First-principles data

α-cristobalite SiO2(101) with 4.9 single silanols per nm², reaction O-SbCl2* + H2O → O-SbCl(OH)* + HCl (co-reactant's ligand exchange; following O-H* + SbCl3 → O-SbCl2* + HCl; the grafted Sb is bonded to one O of the surface), 1.63 nm² cell by r²SCAN+rVV10 (remark: the saddle covers only part of the step) => zero-point correction to Ea from the adsorbed state -0.03 eV, zero-point energy correction to the transition-state energy relative to the separated reactants 0.09 eV
Si(100)-(2×1), with one F on each dimer atom, etch step (*Si)2(*SiF)SiF + HF(g) → (*Si)2SiF2 + *SiHF (HF breaking the Si-Si dimer bond), 1.18 nm² cell by r²SCAN+rVV10 => zero-point vibrational energy correction to the barrier from the adsorbed state -0.07 eV
H-covered Ge(110), reaction GeH3SiH3(g) + H* → SiH3* + GeH4(g) (exchange with a surface group; the two bonds swap partners) at a surface Ge atom, 1.36 nm² cell by r²SCAN+rVV10 => zero-point correction to Ea from the adsorbed state -0.05 eV, zero-point energy correction to the transition-state energy relative to the separated reactants -0.03 eV, zero-point energy correction to the adsorption energy before reaction 0.02 eV, ZPE contribution to the overall reaction energy, with reactants and products both at infinite separation 0.00 eV